formula, symmetry, case, theory, work function Φ [eV]
Zr3C2N, -, "slab model of the (10-10) surface, film thickness ~8 Å, {211}-oriented with respect to the parent cubic axes, B in place of the outermost C", HSE06, 3.89
Zr2TaFe intermetallic, -, "slab model of the (110) surface, thickness of about 9 Å, with substitution of the outermost Fe by Ru", PBEsol, 4.10
orthorhombic LaPdIn4 intermetallic, No. 63, "(110) slab, d_slab = 4.4 Å", r2SCAN, 3.80
tetragonal ZrTa5Nb4 intermetallic, No. 123, "(101) slab, d_slab = 9.7 Å", r2SCAN, 3.68
orthorhombic yttrium iridium boride (YIr2B2), No. 70, "(010) slab, d_slab = 6.9 Å", LDA, 4.57
tetragonal Hf5Fe4Pd intermetallic, No. 123, "(110) slab, d_slab = 8.7 Å", SG4, 4.18
orthorhombic barium indium phosphide (BaInP), No. 62, "(100) slab, d_slab = 7.6 Å", PBEsol, 3.33
tetragonal Ta2Co intermetallic, No. 140, "(100) slab, d_slab = 12.1 Å", HSE06, 3.56